Computed values

When Te2Se in P-3m1 is calculated with DFT-r2SCAN, the net magnetization is 0.0 Bohr magnetons per atom.